Calculated properties

## am-InGaZnO4, O atom (bonded to 2 Ga and 1 Zn at 1.85 to 1.95 Å) (the lower in coupling of 2 such), no defects, quench #8
HSE06 on r²SCAN geometries results
remark: such values missed their lab check; a learned potential made the glass
quadrupole coupling C_Q of ¹⁷O: 3.96 MHz

## a-InGaZnO (In:Ga:Zn = 4:2:3), O atom (bonded to 2 In and 2 Zn; 3.36 Å from the defect) at interstitial H (charge +1; as a hydroxyl; nearest metals Zn at 2.5 Å, Zn at 2.7 Å, Zn at 2.8 Å, In at 2.9 Å and Ga at 3.6 Å)
r²SCAN results
remark: such values missed their lab check; a learned potential made the glass
quadrupole coupling C_Q of ¹⁷O: 3.83 MHz
field-gradient asymmetry η: 0.49